DFT results

Crystal & Symmetry & Case & Functional & Volume [Å³/atom] \\
\hline
BaSrRhGe (barium strontium rhodium germanide) & R3m, no. 160 & ε_biax = -3% in the (0001) plane & PET-OMat-S (machine-learned potential) & 34.2 \\